Computed values

HSE06 gives AgAsO2 (Pbca, orthorhombic) (carriers: holes) a m_h* in the lightest direction (HSE06) of 3.50 m₀, a HSE06-calculated hole mass m_h along the highest-mass direction of 20.11 m₀, an assured DOS mass m_d* for holes from HSE06 of 5.85 m₀, a valence-band N_v*K* at the HSE06 level of 2.1, an assured hole Fermi surface complexity factor (HSE06) of 1.5 and a smallest HSE06 direct gap between the top two valence bands near the band edge of 0.00 eV.
HSE06 gives chalcopyrite BeSiAs2 (I-42d) (carriers: holes) a m_h* in the lightest direction (HSE06) of 0.37 m₀, a HSE06-calculated hole mass m_h along the highest-mass direction of 0.38 m₀, an assured DOS mass m_d* for holes from HSE06 of 0.60 m₀, a valence-band N_v*K* at the HSE06 level of 2.0, an assured hole Fermi surface complexity factor (HSE06) of 2.0 and a smallest HSE06 direct gap between the top two valence bands near the band edge of 0.00 eV.